Computed values

Within DFT (LDA), cubic intermetallic Li3Cd [Fm-3m] (cell parameters taken from Li3Pt) is found to have a density of states within about 0.2 eV of the Fermi energy of 0.363 states/eV per atom and a mean Fermi velocity ⟨vF⟩ of 8.707 10⁵ m/s.

Within DFT (r2SCAN), rhombohedral AgNiAsBr [R3m] (at 3 gigapascals) is found to have a density of states within about 0.2 eV of the Fermi energy of 0.635 states/eV per atom and a mean Fermi velocity ⟨vF⟩ of 3.336 10⁵ m/s.

tetragonal intermetallic WCu [P4/mmm] (-1% (001) biaxial strain) was studied in DFT (r2SCAN), where its density of states within about 0.2 eV of the Fermi energy equals 0.723 states/eV per atom and its mean Fermi velocity ⟨vF⟩ equals 5.261 10⁵ m/s.

cubic intermetallic PdAu [Pm-3m] was studied in DFT-PBE, where its density of states within about 0.2 eV of the Fermi energy equals 0.689 states/eV per atom.

monoclinic intermetallic W7Co [C2/m] (cell parameters taken from W7Mo) was studied in r2SCAN+rVV10, where its density of states within about 0.2 eV of the Fermi energy equals 0.465 states/eV per atom, its spin polarization P close to the Fermi level equals -6.09 % and its maximum local spin moment equals 1.941 Bohr magnetons.

TiZn [P-6m2] was studied in DFT-PBE, where its density of states within about 0.2 eV of the Fermi energy equals 0.623 states/eV per atom and its mean Fermi velocity ⟨vF⟩ equals 3.606 10⁵ m/s.

Within vdW-DF-cx, Pb2FeCoO6 [Fm-3m] (at 8 GPa) is found to have a density of states within about 0.2 eV of the Fermi energy of 0.582 states/eV per atom, a spin polarization P close to the Fermi level of -9.67 % and a maximum local spin moment of 2.467 Bohr magnetons.

cubic intermetallic LuReNiAl [F-43m] (+3.6% (001) biaxial strain) was studied in DFT-PBE, where its density of states within about 0.2 eV of the Fermi energy equals 0.838 states/eV per atom.

Within DFT (LDA), rhombohedral intermetallic Nb3Ta3Al2 [R32] (cell parameters taken from Nb3Mo3Al2) is found to have a density of states within about 0.2 eV of the Fermi energy of 1.285 states/eV per atom.

trigonal intermetallic Pt2Ga3 [P-3m1] (cell parameters taken from Pt2Al3) was studied in DFT-PBEsol, where its density of states within about 0.2 eV of the Fermi energy equals 0.228 states/eV per atom, its direction-averaged Drude plasma frequency equals 5.255 eV, its intraband plasma energy for polarisation parallel to the basal plane equals 5.752 eV, its ωp ∥ c equals 4.084 eV, its direction-averaged ρλ equals 16.42 10⁻¹⁶ Ω m² and its basal-plane resistivity scaling figure of merit (ρ0λ) equals 14.21 10⁻¹⁶ Ω m².

NbPt2 [Immm] was studied in DFT-PBEsol, where its density of states within about 0.2 eV of the Fermi energy equals 0.529 states/eV per atom and its mean Fermi velocity ⟨vF⟩ equals 6.289 10⁵ m/s.

Within DFT-PBE, monoclinic tantalum niobium vanadium silicide TaNbVSi6 [P2] (remark: doubtful: the k-mesh, or the interpolation on it, may be too coarse) is found to have a density of states within about 0.2 eV of the Fermi energy of 0.435 states/eV per atom.